DFT results

We ran r²SCAN on CuZr5S10 [P1, triclinic] and found that its average volume per atom is 22.1 Å³ per atom. When WCo2Rh [Cmcm, orthorhombic] is calculated with r²SCAN, the electronic density of states at the Fermi level N(EF) is 0.51 per eV per atom. When ordered RbI0.5Br0.5 [R-3m, rhombohedral] is calculated with r²SCAN+rVV10, the conduction-band effective mass is 0.37 m₀. We ran r²SCAN on YRh4ZnAl2 [P4/mmm, tetragonal] and found that its Zn quadrupolar coupling magnitude is 0.807 MHz and its highest-frequency Zn NQR line is 0.242 MHz. We ran r²SCAN+U on Ca2NiTe4O10Cl2 [P-1, triclinic] and found that its size of the spin moment per nickel atom with spin-orbit interaction included is 1.67 μB and its total spin magnetization with SOC is 2.00 μB per formula unit. When Ba3Pt2Sb4 [C2/m] is calculated with r²SCAN+rVV10, the 5p-projected electron count per Ba site in the occupied bands is 6.0, the EF-referenced center of mass of the occupied Ba 5p partial DOS is -13.65 eV, the 5d-projected electron count per Pt site in the occupied bands is 9.3, the EF-referenced center of mass of the occupied Pt 5d partial DOS is -2.97 eV, the 5s-projected electron count per Sb site in the occupied bands is 1.7 and the EF-referenced center of mass of the occupied Sb 5s partial DOS is -9.53 eV. We ran r²SCAN on Cs2RhAgH6 [P-3m1, trigonal] and found that its band-gap shift per unit pressure is 67.6 meV/GPa, its calculated band-gap deformation potential dE_g/d ln V is -1.30 eV, its calculated derivative of the smallest direct gap with respect to ln V is -1.44 eV and its incompressibility K is 19.2 GPa. When La2ScPt4Ga3 [P-4m2] is calculated with r²SCAN, the 5d-projected electron count per Pt site in the occupied bands is 8.9, the EF-referenced center of mass of the occupied Pt 5d partial DOS is -3.74 eV, the 4s-projected electron count per Ga site in the occupied bands is 1.2, the EF-referenced center of mass of the occupied Ga 4s partial DOS is -6.94 eV, the 4p-projected electron count per Ga site in the occupied bands is 2.3 and the EF-referenced center of mass of the occupied Ga 4p partial DOS is -3.14 eV. We ran r²SCAN on La3IrAg [P-1, triclinic] and found that its EFG tensor eigenvalue Vzz for Ag is 4.56 ×10²¹ V/m² and its EFG asymmetry parameter η at the Ag site is 0.67. When Zr10NiSnSb4 [I422, tetragonal] is calculated with r²SCAN, the average Bader volume per Zr atom is 17.7 Å^3, the average Bader volume per Ni atom is 20.3 Å^3, the average Bader volume per Sn atom is 26.4 Å^3 and the average Bader volume per Sb atom is 30.4 Å^3. We ran HSE on Nb5V3S20 [Cm, monoclinic] and found that its calculated VBM–CBM gap is 0.44 eV. When Ca3In2Sn4 [C2/m, monoclinic] is calculated with r²SCAN, the Drude plasma energy ħΩ_p is 2.21 eV, the rms Fermi velocity ⟨v_F²⟩^(1/2) is 5.67 ×10⁵ m/s, the product of electrical resistivity ρ and carrier mean free path λ is 61.4 ×10⁻¹⁶ Ω m², the smallest intraband plasma frequency is 1.11 eV, the largest intraband plasma frequency is 3.08 eV and the resistivity–mean free path product along the best axis is 35.4 ×10⁻¹⁶ Ω m². We ran HSE on CoFe2Se4 [Cm, monoclinic] and found that its calculated VBM–CBM gap is 0.00 eV. When C9H7I2Mo [P-1, triclinic] is calculated with r²SCAN+rVV10, the ΔE_hull is 178 meV/atom, the cohesive energy per atom is 4.99 eV/atom, the ρ is 3.11 g/cm³ and the formation energy with SOC is -0.007 eV/atom. We ran r²SCAN on Mn4BiSb3 [Pmm2, orthorhombic] and found that its ρλ along the worst axis is 18.5 ×10⁻¹⁶ Ω m² and its transport spin polarization Pt is 61 %. We ran r²SCAN on CaNpP2 [R-3m] and found that its size of the spin moment per neptunium atom with spin-orbit interaction included is 2.97 μB and its size of the spin moment per phosphorus atom with spin-orbit interaction included is 0.14 μB. We ran r²SCAN on Pd6AgZn2 [Fmmm, orthorhombic] and found that its electronic density of states at the Fermi level N(EF) is 0.42 per eV per atom. When ZrMn2GeC [Cmcm] is calculated with r²SCAN, the 4d-projected electron count per Zr site in the occupied bands is 2.9, the EF-referenced center of mass of the occupied Zr 4d partial DOS is -3.09 eV, the 3d-projected electron count per Mn site in the occupied bands is 5.8, the EF-referenced center of mass of the occupied Mn 3d partial DOS is -2.65 eV, the 4s-projected electron count per Ge site in the occupied bands is 1.4 and the EF-referenced center of mass of the occupied Ge 4s partial DOS is -9.77 eV. We ran r²SCAN on La3AlCrS7 [P21, monoclinic] and found that its total magnetic moment per atom is 0.00 μ_B/atom. We ran r²SCAN+rVV10 on Y2PdTe [R3m, rhombohedral] and found that its electronic density of states at the Fermi level N(EF) is 0.32 per eV per atom. We ran r²SCAN+rVV10 shifted to the HSE06 gap on Cs2PSe5 [P-1, triclinic] and found that its calculated onset–gap separation (E_onset − E_gap) is 0.13 eV, its direct absorption onset at α = 10 μm⁻¹ is 3.01 eV, its absorption coefficient at 589 nm from direct transitions is 0.00 per μm and its ideal solar cell efficiency η (thickness L = 0.5 μm, direct absorption) is 12.5 %. When K2MgZr2Se6 [C2/m] is calculated with r²SCAN+rVV10, the 3p-projected electron count per K site in the occupied bands is 6.0, the K 3p-band center vs. VBM (occupied states) is -13.63 eV, the 4d-projected electron count per Zr site in the occupied bands is 2.6, the 4p-projected electron count per Se site in the occupied bands is 4.9 and the Se 4p-band center vs. VBM (occupied states) is -2.10 eV. We ran r²SCAN shifted to the HSE06 gap+SOC on ordered TlI0.5Br0.5 [P4/mmm, tetragonal] and found that its RI at 589 nm (polarization ⊥ c) is 2.64 and its index of refraction along c at a wavelength of 589 nm is 2.62. Experimentally, TlI0.5Br0.5 (phase not stated) has a refractive index of 2.567 (at 589 nm). When W2Co21B6 [Fm-3m, cubic] is calculated with r²SCAN+SOC, the μ₀M_spin is 1.01 T.